Formula, Case, Functional, Remark, Result
Ru(0001) surface with a 1/4 ML p(2×2) oxygen adlayer in hcp hollow sites, "S atom (in SH; bonded to H, and to 3 Ru of the surface) of the adsorbed product of the step H2S → SH* + H* (H2S dissociates at a bond to H), surface coverage 0.99 nm⁻²", r²SCAN ΔSCF on r²SCAN+rVV10 geometries, not checked against measurements; the product may have lower forms, "shift in S 2p3/2 core ionisation energy (binding energy plus adsorbate-free surface work function) relative to sulfur attached to 2 H in H₂S gas -2.51 eV; initial-state S 2p3/2 binding energy shift (vs. S bound to 2 H in gaseous H₂S, work function of the adsorbate-free surface added) 1.75 eV; screening contribution ΔE_scr to the S 2p3/2 XPS shift from S with 2 H nearest neighbours in H₂S vapour, after adding the surface's pre-adsorption work function -4.26 eV"
corundum (Al₂O₃), "N_O-Va_Al complex, lowest-energy structure taken separately for each charge", HSE, its two charges lie on unlike sites or axes; not checked against measurements, ε(−1/−3) − Ev 3.01 eV; pressure coefficient of ε(-1/-3) − EV 15 meV/GPa; pressure coefficient of EC − ε(-1/-3) 36 meV/GPa